Formula	Case	Theory	Remark	Result
Al vacancy near the Si3N4/polar-Al0.25Ga0.75N interfaces	d = 5.8 Å from interface 1 on the Al0.25Ga0.75N side, metal-polar Al0.25Ga0.75N (0001) contacting Si3N4, 4×N coordination	HISS	one site in one model; the same calculation in HSE06 missed its lab check	transition level above valence band of Al0.25Ga0.75N (0/-1) 1.85 eV; transition level above valence band of Al0.25Ga0.75N (-1/-2) 2.15 eV
interstitial oxygen close to the interface between Al2O3 and Al0.25Ga0.75N(0001)	5.4 Å into the Al0.25Ga0.75N from interface 2, the N face, (000-1), of Al0.25Ga0.75N against Al2O3, bonded to 2 Al + 2 Ga at charge +2, bonded to 2 Al + 1 N at charge 0	HISS	one site in one model; a metastable level in HSE06; includes a wider rearrangement of the stack; the defect moves or rebonds away from this site; the same calculation in HSE06 missed its lab check	transition level above valence band of Al0.25Ga0.75N (+2/+1) 1.88 eV; transition level above valence band of Al0.25Ga0.75N (+1/0) 1.71 eV
gallium vacancy near the interface of SiO2 with the two polar faces of Al0.25Ga0.75N	3.9 Å into the Al0.25Ga0.75N from interface 2 (N-face (000-1) Al0.25Ga0.75N against SiO2), site bonded to 4 N	TASK	one site in one model; the defect moves or rebonds away from this site; the same calculation in HSE06 missed its lab check	transition level above valence band of Al0.25Ga0.75N (+2/0) 0.63 eV